Calculated properties

Q: What does MACE-MPA-0 (machine-learned potential) give for Na2CuAsS4 [I-42m]?
A: The lowest ω<sub>opt</sub>(Γ) (< 0 if imaginary) is 75.49 cm-1.

Q: What does MACE-MPA-0 (machine-learned potential) give for Mg<sub>2</sub>CdZn<sub>3</sub>S<sub>6</sub> [#156] (remark: without LO-TO splitting)?
A: The highest optical phonon frequency at Γ is 323 cm-1.

Task: estimate the LDA (VWN)+SOC result for Zr<sub>2</sub>NbB<sub>6</sub> [#191].
Answer: DOS near E<sub>F</sub> (about ±0.2 eV) 0.211 states/eV per atom

Task: estimate the DFT-r2SCAN result for PdSbAs [Pmn21] (remark: without LO-TO splitting).
Answer: highest optical phonon frequency at Γ 224 cm-1